Simulation summary

Formula & Symmetry & System & Theory & Result \\
\hline
LiLu$_{4}$ScS$_{8}$ & F$\bar{4}$3m & keeping the LiLu$_{4}$AlS$_{8}$ lattice & optB88-vdW & electron band mass 0.52 m_e \\
cubic RbCdF$_{3}$ & Pm$\bar{3}$m & sheared by +1.5% between the [001] and [110] axes & GGA-PBE & average high-frequency dielectric constant 2.427; isotropically averaged refractive index n(λ → ∞) 1.558 \\
RhCo$_{3}$Pt & R3m & - & MACE-MPA-0 (machine-learned potential) & formation enthalpy 0.06 eV per atom \\
BaEuSi$_{4}$ & Pnma & - & PBE+U & total magnetic moment per atom 1.17 μB per atom \\
Ge2PbC3 & P3m1 & - & DFT-LDA & theoretical E$_{g}$ 0.00 eV \\
SnSi2O6 & C2 & -2.25% biaxial strain in the (001) plane, other dimensions held & GGA-PBE & theoretical E$_{g}$ 3.41 eV \\
stannite Cu$_{2}$HgSnSe$_{4}$ & - & sheared by +3% between the [100] and [001] axes & PET-MAD-S 1.6 (machine-learned potential) & E$_{strain}$ 1.698 meV/atom; τ 0.767 GPa \\
Sn$_{2}$ZnCd$_{3}$SSe$_{5}$ & P3m1 & - & RPBE & electron band mass 0.25 m_e \\